1. In2GaAs2Sb (space group P-3m1, no. 164): r2SCAN (remark: without LO-TO splitting) highest-frequency Γ mode without LO–TO splitting 146 cm⁻¹
2. BaSrPt (space group F-43m): SevenNet-l3i5+D3(BJ) (machine-learned potential) (remark: without LO-TO splitting) highest-frequency Γ mode without LO–TO splitting 116 cm⁻¹
3. Ca2Ag (space group P-62m, no. 189): PBEsol (remark: without LO-TO splitting) highest-frequency Γ mode without LO–TO splitting 205 cm⁻¹
4. KAg2PSe4 (space group I-42m, no. 121): PBEsol (remark: without LO-TO splitting) highest-frequency Γ mode without LO–TO splitting 398 cm⁻¹
5. CdSbSe2I (space group C2/m, no. 12): PET-OMAD-S (machine-learned potential) (remark: without LO-TO splitting) highest-frequency Γ mode without LO–TO splitting 201 cm⁻¹
6. Al5P4Sb (space group Cm): PET-OMat-S (machine-learned potential) (remark: without LO-TO splitting) highest-frequency Γ mode without LO–TO splitting 423 cm⁻¹
7. Mg2PdAu6 (space group C2/m, no. 12): PET-OMat-S (machine-learned potential) (remark: without LO-TO splitting) highest-frequency Γ mode without LO–TO splitting 252 cm⁻¹
8. Sc2RuSn (space group P4/mmm, no. 123): PBEsol (remark: without LO-TO splitting) highest-frequency Γ mode without LO–TO splitting 288 cm⁻¹
9. TiRhCu2 (space group I4/mmm, no. 139): PBEsol (remark: without LO-TO splitting) highest-frequency Γ mode without LO–TO splitting 262 cm⁻¹
10. ScCoCuIn (space group F-43m, no. 216): PBEsol (remark: without LO-TO splitting) highest-frequency Γ mode without LO–TO splitting 246 cm⁻¹
11. Nb5S2 (space group I4/mmm, no. 139): MACE-MPA-0 (machine-learned potential) (remark: without LO-TO splitting) highest-frequency Γ mode without LO–TO splitting 232 cm⁻¹
12. AgCu2 (space group P3112, no. 151): MACE-MPA-0 (machine-learned potential) (remark: without LO-TO splitting) highest-frequency Γ mode without LO–TO splitting 188 cm⁻¹
13. MnIr3Al2 (space group P-3m1, no. 164): r2SCAN (remark: without LO-TO splitting) highest-frequency Γ mode without LO–TO splitting 331 cm⁻¹
14. Fe3CoNi (space group P4mm, no. 99): EAM (force field) (remark: without LO-TO splitting) highest-frequency Γ mode without LO–TO splitting 294 cm⁻¹
15. RbKNaSb (space group F-43m, no. 216): WC (remark: without LO-TO splitting) highest-frequency Γ mode without LO–TO splitting 137 cm⁻¹
16. BaGeOsO6 (space group P312): PBEsol (remark: without LO-TO splitting) highest-frequency Γ mode without LO–TO splitting 742 cm⁻¹